With DFT (r2SCAN), we obtain for HoSeF [P4/nmm] a mean atomic volume of 17.4 Å3/atom.
Calculations on rubidium cobalt sulfide (Rb2CoS2) [Ibam] with DFT-PBE yield a formation enthalpy of -0.78 eV/atom.